Computed values

DFT (PBEsol) predicts that YNi3Zn2 in P6/mmm (same cell size and shape as YNi3Cu2) has a net magnetic moment μ of 0.0 Bohr magnetons per atom.
DFT (PBEsol) predicts that Mg3HgS4 in Cmmm has an E_form of -1.1 eV atom⁻¹.
DFT-LDA gives LaCdGa2Al in I-4m2 a cell volume per atom of 20 Å^3/atom.
DFT-LDA gives CuAgIn2S2Se2 in P1 (remark: doubtful: the gap is so narrow that the bands may be crossed or inverted) a calculated band-gap energy of 0.1 eV.
r2SCAN+D3(BJ) gives cinnabar-type HgSe in P3221 a lattice parameter a of 4.317 Å, a c of 9.808 Å, a density of 8.798 g/cc and a mean nearest-neighbour distance of 2.518 Å. Experiment gives HgSe (F-43m) a density of 8.25 g/cm³ (300 K).
PET-OMat-S (machine-learned potential) gives Zr2TiNiSi4 in Pm an E_form of -0.6 eV atom⁻¹.
PET-OMAD-S (machine-learned potential) predicts that RbI in F-43m has a total energy with respect to the NaCl-type structure of 100.2 meV atom⁻¹.
r2SCAN meta-GGA predicts that Na4BaP2 in R-3m has a CBM effective mass of 0.18 m₀.
DFT (PBEsol) gives Ta2Nb7 in C2/m (+2% biaxial strain parallel to (100)) (remark: without LO-TO splitting) a maximum zone-center phonon frequency (no LO-TO splitting) of 199 cm-1.
PET-OMAD-S+D3(BJ) (machine-learned potential) predicts that Li2Nb2Se3S in P3m1 (under uniaxial strain of -3% in the [11-20] direction) has a lowest optical phonon frequency at Γ (imaginary shown as negative) of 55.24 cm-1.
DFT (PBEsol) predicts that Ca2La2Ir3RuSn4 in Fmm2 has an average DOS within approximately ±0.4 eV of the Fermi level of 0.588 states/eV per atom, a Hill shear modulus of 34.17 GPa, an isotropic Young's modulus in the Voigt–Reuss–Hill (VRH) scheme of 89.19 GPa, an ω_max(Γ) of the simulation cell of 216.2 cm-1, an alloy formation enthalpy from the P4mm parent compounds CaLaRu2Sn2 and CaLaIr2Sn2 of -2.442 meV atom⁻¹ and a Poisson's ratio (Voigt–Reuss–Hill average) of 0.305.
HSE06 hybrid DFT gives Rh3PtGa2 in P-3m1 (same cell size and shape as Rh3NiGa2) a calculated band-gap energy of 0.0 eV.
WC gives Ce2AuZnSi2 in P-6m2 an average DOS within approximately ±0.2 eV of the Fermi level of 2.470 states/eV per atom, a spin polarization ratio near the Fermi energy of 46.17 % and a maximum atom-resolved spin moment of 0.534 Bohr magnetons.
PET-MAD-S 1.6 (machine-learned potential) gives Cu2HgGeS3Se in Cm a cell volume per atom of 21 Å^3/atom.
DFT-LDA gives B3NP2 in Imm2 (under uniaxial strain of -3% in the [010] direction) a strain energy of 13.69 meV atom⁻¹ and a uniaxial stress (tension positive) of -15.85 GPa.
SG4 gives CaSn3Te4 in Pm-3m (remark: doubtful) an alloy formation enthalpy from the Fm-3m parent compounds SnTe and CaTe of 15.30 meV atom⁻¹.
r2SCAN meta-GGA predicts that WMo in Cmmm (same cell size and shape as TaMo) has a mean nearest-neighbour distance of 2.747 Å and a mean W-site bond distance (CN = 8) of 2.792 Å.
r2SCAN meta-GGA predicts that NbAgNi4 in F-43m has an ω_max(Γ) of the simulation cell of 400.0 cm-1, a Poisson's ratio (Voigt–Reuss–Hill average) of 0.300, an aggregate compressional wave velocity V_P of 5.986 km s⁻¹, a transverse elastic wave velocity in the polycrystal of 3.201 km s⁻¹ and a Debye temperature from elastic wave velocities of 459.6 K.
SevenNet-l3i5 (machine-learned potential) gives Li2InGaSe4 in I-42m a lowest optical phonon frequency at Γ (imaginary shown as negative) of 61.98 cm-1.
HSE06 hybrid DFT gives 1T-Li2NiO2 a calculated band-gap energy of 5.0 eV.
DFT (PBEsol) gives LiTa3O8 in Cm (remark: doubtful) a CBM effective mass of 1.93 m₀.
HSE06 hybrid DFT predicts that YScTa in I4mm (remark: doubtful: it includes the strain energy of another functional's geometry) has an E_form of 0.3 eV atom⁻¹.
r2SCAN meta-GGA gives Sn2GeSi2 in R-3m a lowest optical phonon frequency at Γ (imaginary shown as negative) of 33.66 cm-1.
r2SCAN meta-GGA gives V3B4 in Immm (same cell size and shape as Ti3B4) a mean nearest-neighbour distance of 2.032 Å and a mean first-shell distance ⟨R⟩ for the V site of 2.380 Å.